monoclinic Ga1 In1 O3 in #8 / HSE06@PBE / calculated minimum vertical band gap 2.889 eV [measured: Ga1 In1 O3 (β-Ga2O3 type, C2/m): band gap = 3.3 eV (approximate)]
Ta3AlC2 MAX phase, uniaxial strain ∥ [0001]: -1.5% / LAK / density of states within about 0.4 eV of the Fermi energy 0.169 states/eV per atom